{"formula": "MoSi2-type Ti2Pd", "case": "[100] axis strained uniaxially by -1.5%", "xc": "HSE06", "DOS near EF (about ±0.2 eV) [states/eV per atom]": 0.482, "average electron speed at the Fermi level [10⁵ m/s]": 5.562, "ΔE vs. the undeformed cell [meV/atom]": 2.267, "uniaxial stress (tension positive) [GPa]": -2.736}
{"formula": "SnGe4", "sg": "R3m, #160", "case": "[0001] axis strained uniaxially by -1.6%", "xc": "HSE06", "DOS near EF (about ±0.2 eV) [states/eV per atom]": 0.024, "ΔE vs. the undeformed cell [meV/atom]": 2.706, "uniaxial stress (tension positive) [GPa]": -2.155}
{"formula": "BaEu4La", "sg": "P4/mmm", "xc": "HSE06", "DOS near EF (about ±0.2 eV) [states/eV per atom]": 1.068, "electron spin polarization in an energy window around EF [%]": 19.41, "Voigt–Reuss–Hill shear modulus [GPa]": 7.05, "VRH Young's modulus [GPa]": 17.79, "stiffness matrix element C11 [GPa]": 27.89, "stiffness matrix element C12 [GPa]": -0.98}
{"formula": "CaNiS2", "sg": "Cmcm, #63", "xc": "PBEsol", "DOS near EF (about ±0.2 eV) [states/eV per atom]": 0.467}
{"formula": "InAl3Sb4", "sg": "I4/mmm", "xc": "MS1", "DOS near EF (about ±0.2 eV) [states/eV per atom]": 0.520}
{"formula": "chromous sulfide", "sg": "P63/mmc, #194", "case": "in the unit cell of CrSe", "xc": "PBEsol", "DOS near EF (about ±0.2 eV) [states/eV per atom]": 0.745, "average electron speed at the Fermi level [10⁵ m/s]": 3.156, "electron spin polarization in an energy window around EF [%]": 49.92, "maximum site-projected spin moment [μ_B]": 3.376, "experiment": "unstrained CrS (C2/c): ordered moment 3.4 μB (for Cr, 77 K)"}
{"formula": "LaNi3Si", "sg": "P4mm", "xc": "PBEsol", "DOS near EF (about ±0.2 eV) [states/eV per atom]": 0.788, "Voigt–Reuss–Hill shear modulus [GPa]": 40.86, "VRH Young's modulus [GPa]": 110.9, "stiffness matrix element C11 [GPa]": 179.1, "stiffness matrix element C12 [GPa]": 73.10, "stiffness matrix element C13 [GPa]": 124.7}
{"formula": "NbPt", "sg": "P4/nmm, #129", "xc": "MS-PBEl", "DOS near EF (about ±0.2 eV) [states/eV per atom]": 0.643, "average electron speed at the Fermi level [10⁵ m/s]": 4.821}